Task: estimate the r²SCAN on HSE06 geometries result for Cl at the C position neighboring B at the Si position (Cl_C–B_Si) in 4H-carborundum (4H polytype, charge -1, spin 1/2, on the hexagonal site of C and the quasi-cubic site of Si, about C1 symmetry, nucleus: C with 4 Si at 1.83 to 1.90 Å, 1.83 Å from the atom with the most spin) (remark: in a test radical the isotropic part was over 25% off the all-electron value).
Answer: isotropic ¹³C hyperfine coupling constant 25.9 MHz and ¹³C anisotropic hyperfine parameter b (A∥ = a + 2b) 2.31 MHz

Task: estimate the HSE06 result for a substitutional O dopant neighboring a substitutional Ge dopant (O_C–Ge_C) in cubic carbon (C) in Fd-3m (charge +1, spin 1/2, about Cs symmetry, nucleus: C with 4 C at 1.53 to 1.54 Å, 3.7 Å from the atom with the most spin, mean of 2 alike).
Answer: isotropic ¹³C hyperfine coupling constant 11.4 MHz, ¹³C anisotropic hyperfine parameter b (A∥ = a + 2b) 1.53 MHz, atomic spin population (Voronoi partitioning) 0.011 electrons, l = 0 projected spin population in the atom's PAW sphere 0.002 electrons and p contribution to the site's PAW-sphere spin magnetisation 0.006 electrons